r2SCAN+rVV10 gives LiBCl4 in I-4 a theoretical direct band gap of 6.78 eV.
DFT-HSE06 gives orthorhombic GaCa3N3 in Imm2 a theoretical direct band gap of 2.00 eV.